Computed values

BEEF-vdW on rescaled rev-vdW-DF2 geometries run on one Pt atom in Al(111) (substitutional site, top surface layer) (remark: the same calculation in rev-vdW-DF2 missed its lab check on pure metals) finished: Pt-for-Al substitution energy vs. solid platinum and aluminum = -1.81 eV
PBEsol on HSE06 geometries run on zircon-type hafnium orthosilicate, point defect Al_Si, charge +1, spin 1, about C2 symmetry, nucleus: Al with 4 O at 1.68 to 1.79 Å, part of the defect, 1.79 Å from the atom with the most spin (remark: a lower, rearranged state exists; not a gapped ground state in this method; the isotropic part lacks core polarization) finished: isotropic ²⁷Al HFCC = -16.0 MHz, axial part b of the aluminum-27 hyperfine interaction (A∥ = A_iso + 2b) = 0.46 MHz
rev-vdW-DF2 run on CH3C(CH)O on N/Ti-terminated TiN(100) finished: Bader net charge Q_ads = -1.02 e, ΔΦ (after minus before adsorption) at one adsorbate per 1.07 nm² = 0.46 eV, harmonic ν_max of the adsorbate = 3037 cm⁻¹
r2SCAN+rVV10 run on hydrogenated amorphous silicon carbide (SiC:H) with 42% H (modelled as Si40C44H60), reaction Si-Si + H2 → Si-H + H-Si of one molecule with one Si-Si bond, at one 2.29 Å bond picked for a low transition state, with the attacked Si bonded to 2 C and 2 Si, and the leaving Si to 1 H, 2 C and 1 Si at angles of 94°, 107° and 116° to the bond, before the molecule comes (remark: the glass is a bond-switching model) finished: partial charge of the attacked silicon from Bader analysis = 1.54 e, Bader charge of the leaving silicon = 1.61 e
HSE06 run on diamond cubic elemental silicon (space group Fd-3m), point defect Al_i, lowest-energy configuration for each charge state finished: isotropic elastic dipole in charge state +2 with the Fermi level at the VBM (positive for lattice expansion) = 7.6 eV
LAK run on Ta3B2 (space group P4/mbm) (remark: not checked against measurements) finished: G/A (ballistic) across (001) = 0.601 ×10¹⁵ S/m², G/A (ballistic) across (100) = 0.447 ×10¹⁵ S/m², G/A (ballistic) across (110) = 0.439 ×10¹⁵ S/m², G/A (ballistic) across (101) = 0.552 ×10¹⁵ S/m², G/A (ballistic) across (111) = 0.523 ×10¹⁵ S/m², orientation-averaged ballistic conductance per unit area = 0.486 ×10¹⁵ S/m²
ωB97X-D3(BJ) run on gaseous IrBr⁻, quartet, anion of: iridium monobromide (remark: a ground state's spin is unsure) finished: zero-point energy correction = 0.011 eV, ωe = 182 cm⁻¹
HSE06 run on m-zirconium oxide, point defect C_O, charge +3, spin 1/2, on the O site with 3 Zr at a mean 2.09 Å, about C1 symmetry, nucleus: O with 1 C at 1.39 Å and 3 Zr at 2.21 to 2.65 Å, 1.39 Å from the atom with the most spin finished: ¹⁷O A-tensor eigenvalue of smallest magnitude = 2.82 MHz, oxygen-17 hyperfine interaction tensor eigenvalue with the middle absolute value = 6.28 MHz, ¹⁷O A-tensor eigenvalue of largest magnitude = -40.6 MHz, core-polarisation term of the isotropic ¹⁷O HFCC = 10.9 MHz